Calculated properties

| Crystal | Space group | Functional | Result |
|---|---|---|---|
| AmCl6Fr2Na | Fm-3m, no. 225 | r2SCAN+rVV10 | magnetic moment at the Am site 5.71 μB |
| EuGaO6Te | P-31c, no. 163 | r2SCAN | magnetic moment at the Eu site 5.98 μB |
| MnNi5Te | P4/mmm | r2SCAN | magnetic moment at the Mn site 3.66 μB |
| VWFe | P4/nmm | r2SCAN | magnetic moment at the V site -0.98 μB; magnetic moment at the W site 0.16 μB; magnetic moment at the Fe site 2.69 μB |
| Cd2NaO6Pu | R3, no. 146 | r2SCAN+U | magnetic moment at the Pu site 1.30 μB |
| MnScSe3 | R-3, no. 148 | r2SCAN | magnetic moment at the Mn site 3.96 μB; magnetic moment at the Sc site 0.10 μB; magnetic moment at the Se site -0.09 μB |
| GaMn3Pd4 | I4/mmm, no. 139 | r2SCAN | magnetic moment at the Pd site 0.10 μB; magnetic moment at the Ga site -0.03 μB |
| EuO13Pb4Sb3 | Cm, no. 8 | r2SCAN | magnetic moment at the Eu site 5.93 μB |